{"compound": "Zr4TaNbSi4", "space_group": "P4/m", "method": "DFT-PBEsol", "bulk modulus [GPa]": 165}